First-principles data

r²SCAN run on AlIn3P4 in P-43m, cubic finished: bulk modulus = 74 GPa
r²SCAN run on Zr3RhN in Cmcm finished: bulk modulus = 171 GPa